DFT results

formula, symmetry, case, functional, remark, ΔE_sub [eV]
Y2Ni2O7, "Fd-3m, #227", "point defect S_O (next to 2 Ni), sublattice concentration 1/28", vdW-DF2, doubtful: it includes the strain energy of another functional's geometry, 3.23
YGe, "Pnma, #62", "point defect Sb_Ge, sublattice concentration 1/16", SOGGA, doubtful: it includes the strain energy of another functional's geometry, 0.27